First-principles data

Crystal	System	Functional	Remark	Cl 2p3/2 XPS chemical shift referenced to the Cl atom bonded to In in the free InCl$_{3}$ molecule [eV]
bare amorphous InGaZnO4	Cl atom (bonded to In) of intact adsorbed InCl3, coverage 0.86 per nm²	PBEsol ΔSCF on r2SCAN+rVV10 geometries	not checked against measurements; one small patch, and a learned potential made the glass	-1.81